DFT results

A neutral strontium vacancy (next to 6 Ba and 6 Sr) in Ba2Sr7 (P-31m, No. 162) (27-atom supercell) was studied in r2SCAN, where its mean outward shift of the defect site's first shell of neighbours equals -0.021 Å and its largest shift of a host atom equals 0.052 Å.
Ta2NbGa2 (P4/mbm, No. 127) was studied in r2SCAN, where its volume equals 16.5 Å³ per atom.
LiSb3O4Cl2 (Amm2, No. 38) was studied in HISS, where its computed band gap equals 3.40 eV.
Within HISS, the Fe2Al(110) surface (I4_1/amd, No. 141) (5.0 Å thick layer) (remark: doubtful: it includes the strain energy of another functional's geometry) is found to have a surface energy of 1.80 J/m².
Within PBEsol+DMFT, the (010) surface of Mn3Ru2CoAs3 (Amm2) (5.5 Å film) is found to have a largest lasting moment of a d shell in the paramagnet of 3.739 μB and a largest instantaneous moment of a d shell of 3.850 μB.
Ge substituting for In in wolframite InTaO4 (P2/c) (1 in 4) was studied in r2SCAN+rVV10, where its substitution energy equals 2.52 eV.
Sc substituting for Pb in α-PbO2 (Pbcn) (1 in 8) was studied in HSE06 (remark: doubtful: it includes the strain energy of another functional's geometry), where its substitution energy equals -5.58 eV.
In5N2As2Sb (Cm, No. 8) was studied in r2SCAN, where its density of states within about 0.2 eV of the Fermi level equals 0.093 states/eV per atom.
Ti2Mo2Ru (I4/mmm) was studied in PBEsol, where its elastic constant C33 equals 397.8 GPa, its elastic constant C44 equals 91.23 GPa, its Poisson's ratio (Hill average) equals 0.286, its longitudinal speed of sound in a polycrystal equals 6.516 km/s, its transverse speed of sound in a polycrystal equals 3.566 km/s and its elastic Debye temperature equals 481.8 K.
IrGa4Al (I4/mcm) was studied in PBEsol, where its density of states within about 0.4 eV of the Fermi level equals 0.372 states/eV per atom, its shear modulus (Hill average) equals 33.37 GPa, its Young's modulus (Hill average) equals 90.95 GPa, its elastic constant C11 equals 163.1 GPa, its elastic constant C12 equals 59.88 GPa and its elastic constant C13 equals 84.43 GPa.
Within SCAN, Cr5Te6Se2 (C2/m, No. 12) is found to have a density of states within about 0.4 eV of the Fermi level of 0.291 states/eV per atom, a spin polarisation near the Fermi level of 56.07 % and a largest spin moment on one atom of 3.353 μB.
Within HSE06, ZrNb2CN2 (P-3m1, No. 164) (remark: doubtful: it includes the strain energy of another functional's geometry) is found to have a formation energy of -1.21 eV per atom.
Within r2SCAN+SOC, Nb substituting for Ti (site 2 of 2) in Zr2Ti3VC6 (P4/mmm) (1 in 12) is found to have a density of states within about 0.4 eV of the Fermi level of 0.271 states/eV per atom.
Within HSE06, a (10-10)-oriented slab of Y3RhGa3Sn2 (around 12 Å in thickness, indices relative to the ordered structure's axes) is found to have a work function of 3.43 eV.
the LaIrCoO6(11-20) surface (P312, No. 149) (10.1 Å thick layer) was studied in HSE06 (remark: doubtful), where its computed band gap equals 0.83 eV.
Within PBEsol, Pt2GaSi (P21/m) is found to have a volume of 15.3 Å³ per atom.
BaSrLaFeO6 (F-43m, No. 216) was studied in WC (remark: not the ground state), where its net magnetic moment equals 0.30 μB per atom.
The (100) surface of Mg2Sn2GeO8 (C2/m) (5.0 Å film) was studied in HSE06, where its computed smallest direct gap equals 4.676 eV.
V substituting for Fe in FePt3 (P4/mmm) (1 in 8) was studied in OFR2 (remark: doubtful: it includes the strain energy of another functional's geometry), where its substitution energy equals -1.30 eV.
Within HSE06, Sc8SnGe3N2 (Amm2) (remark: doubtful: it includes the strain energy of another functional's geometry) is found to have a formation energy of -1.17 eV per atom.
Within HSE06, a neutral Pb-on-Sn antisite in MgPbSnS3 (P3m1) (24-atom cell) is found to have a mean outward shift of the defect site's first shell of neighbours of 0.035 Å and a largest shift of a host atom of 0.035 Å.
Within BEEF-vdW, TaVCo10Cu4 (Cmmm, No. 65) (remark: doubtful: it includes the strain energy of another functional's geometry) is found to have an energy of mixing from VCo5Cu2 and TaCo5Cu2 in the I4/mmm structure of 0.564 meV/atom.
ScRh2Si (I4/mmm, No. 139) was studied in SCAN+rVV10, where its density of states within about 0.4 eV of the Fermi level equals 0.287 states/eV per atom.
The (010) surface of ZrPdGe (P21/m) (3.9 Å film) was studied in HSE06, where its computed smallest direct gap equals 0.411 eV.
Within HSE06, a neutral germanium vacancy (4-fold site) in La2TiIr4Ge3 (P-4m2, No. 115) (30-atom supercell) (remark: doubtful: the average over energy may be far from the value at the Fermi level itself, and can even change the other way) is found to have a density of states within about 0.4 eV of the Fermi level of 0.412 states/eV per atom.
Within r2SCAN, CaFeO2Cl (C2/m, No. 12) (remark: not the ground state) is found to have a largest spin moment on one atom of 3.925 μB.
MgGeSbAs (I2_12_12_1, No. 24) was studied in PET-OMat-S+D3(BJ) (machine-learned potential), where its transverse speed of sound in a polycrystal equals 2.095 km/s and its elastic Debye temperature equals 231.1 K.
A freestanding sheet of ReTe2 (P-1, No. 2) (1-layer) was studied in HSE06+D3, where its computed smallest direct gap equals 1.715 eV and its hole mass (harmonic mean over directions) equals 0.965 m_e.
Tl2PdHgCl6 (C2/m, No. 12) was studied in HSE12s, where its computed smallest direct gap equals 3.337 eV and its hole mass (harmonic mean over directions) equals 1.546 m_e.
Sr3CaGe2O8 (Amm2) was studied in MACE-MPA-0 (machine-learned potential), where its bulk modulus equals 122 GPa.
Hf2MoPtSi2 (Pmc2_1, No. 26) was studied in r2SCAN+SOC, where its volume equals 16.3 Å³ per atom.
RbTlCdSe2 (C2/m, No. 12) was studied in HSE06, where its computed band gap equals 1.97 eV.